DFT results

When electrons in the conduction band of tetragonal AgIn2SbTe2 (I-4m2, no. 119) is calculated with r2SCAN+SOC (remark: The undoped crystal's own electrons and holes change the coefficient by 10 μV/K or more up to 10¹⁸ per cm³ at 300 K, up to 10¹⁸ at 600 K and up to 10¹⁹ at 900 K, and the second set's often at heavier doping and lower temperature too. Those values hang on the gap, and on giving electrons and holes the same relaxation time. r2SCAN usually makes a gap too narrow. HSE06 gives these bands a gap of 0.28 eV), the Seebeck coefficient at 600 K (doping 1e+18 per cm³) is -82 μV/K and the Seebeck coefficient at 600 K (doping 1e+19 per cm³) is -92 μV/K.
We ran r2SCAN+SOC on holes in the valence band of triclinic C20H26O16Zn2 (P-1, no. 2) (remark: The holes are so heavy that they may hop rather than move in bands, which the calculation assumes) and found that its Seebeck coefficient at 600 K (doping 1e+18 per cm³) is 723 μV/K, its Seebeck coefficient at 600 K (doping 1e+19 per cm³) is 525 μV/K, its Seebeck coefficient at 600 K (doping 1e+20 per cm³) is 325 μV/K and its Seebeck coefficient at 600 K (doping 1e+21 per cm³) is 108 μV/K.
When electrons in the conduction band of monoclinic MgGa4O7 (C2/c, no. 15) is calculated with r2SCAN+SOC, the Seebeck coefficient at 600 K (doping 1e+18 per cm³) is -441 μV/K, the Seebeck coefficient at 600 K (doping 1e+19 per cm³) is -248 μV/K and the Seebeck coefficient at 600 K (doping 1e+20 per cm³) is -90 μV/K.
When electrons in the conduction band of triclinic Ca2MgAl2Si3O12 (P1, no. 1) is calculated with r2SCAN+SOC, the Seebeck coefficient at 600 K (doping 1e+18 per cm³) is -483 μV/K, the Seebeck coefficient at 600 K (doping 1e+19 per cm³) is -288 μV/K and the Seebeck coefficient at 600 K (doping 1e+20 per cm³) is -116 μV/K.
We ran r2SCAN+SOC on holes in the valence band of cubic BaSi2 (remark: The undoped crystal's own electrons and holes change the coefficient by 10 μV/K or more up to 10¹⁸ per cm³ at 300 K, up to 10²⁰ at 600 K and up to 10²⁰ at 900 K, and the second set's often at heavier doping and lower temperature too. Those values hang on the gap, and on giving electrons and holes the same relaxation time. r2SCAN usually makes a gap too narrow. HSE06 gives these bands a gap of 0.36 eV) and found that its Seebeck coefficient at 600 K (doping 1e+18 per cm³) is 136 μV/K, its Seebeck coefficient at 600 K (doping 1e+19 per cm³) is 159 μV/K, its Seebeck coefficient at 600 K (doping 1e+20 per cm³) is 170 μV/K and its Seebeck coefficient at 600 K (doping 1e+21 per cm³) is 42 μV/K.
When holes in the valence band of monoclinic Ca2InVO6 (P2_1/c, no. 14) is calculated with r2SCAN+SOC, the Seebeck coefficient at 600 K (doping 1e+18 per cm³) is 851 μV/K, the Seebeck coefficient at 600 K (doping 1e+19 per cm³) is 652 μV/K, the Seebeck coefficient at 600 K (doping 1e+20 per cm³) is 454 μV/K and the Seebeck coefficient at 600 K (doping 1e+21 per cm³) is 257 μV/K.
We ran r2SCAN+SOC on electrons in the conduction band of rhombohedral LiCa3SbO6 (R-3c, no. 167) and found that its Seebeck coefficient at 600 K (doping 1e+18 per cm³) is -484 μV/K, its Seebeck coefficient at 600 K (doping 1e+19 per cm³) is -289 μV/K and its Seebeck coefficient at 600 K (doping 1e+20 per cm³) is -118 μV/K.
We ran DFT-HSE06 on electrons in the conduction band of trigonal Tm2O2(CN2) (P-3m1, no. 164) and found that its Seebeck coefficient at 600 K (doping 1e+18 per cm³) is -542 μV/K, its Seebeck coefficient at 600 K (doping 1e+19 per cm³) is -345 μV/K, its Seebeck coefficient at 600 K (doping 1e+20 per cm³) is -164 μV/K and its Seebeck coefficient at 600 K (doping 1e+21 per cm³) is -46 μV/K.